DFT results

crystal & space group & case & functional & result \\
\hline
BaAgBiTe3 & P21/m & Se substituting for Te (6-fold site), 4.17% Se & hybrid DFT (HSE06) & cell length a 9.390 angstrom; b-axis length 4.552 angstrom; c-axis length 10.02 angstrom; mean dopant-site bond length (CN = 6) 3.014 angstrom; per-atom volume change ΔV/V$_{0}$ -0.383 % \\
tetragonal ytterbium cadmium sulfide Yb$_{2}$CdS$_{4}$ & I4$_{1}$/amd & $\mathrm{Ag_{Cd}}$ center, 1 out of 4 & vdW-DF2 & density of states within about 0.4 eV of the Fermi energy 0.334 states/eV per atom \\
(110)-oriented tetragonal intermetallic Sc$_{2}$AgGa surface & P4/mmm & 7.0 Å thin film & SOGGA & work function Φ 3.69 eV \\
(101)-oriented tetragonal thorium germanide Th$_{2}$Ge surface & I4/mcm & 4.6 Å thin film & DFT (r2SCAN) & nearest-neighbor distance averaged over all atoms 3.005 angstrom; geometric slab thickness excluding atomic radii 2.833 angstrom; min. internuclear distance 2.970 angstrom \\